When orthorhombic InAg2Sb (#25) is calculated with GGA-PBEsol (remark: doubtful: it includes the strain energy of another functional's geometry), the enthalpy of mixing ΔH_mix from the Pmm2 end members Ag3Sb and In3Sb is 36.33 meV atom⁻¹.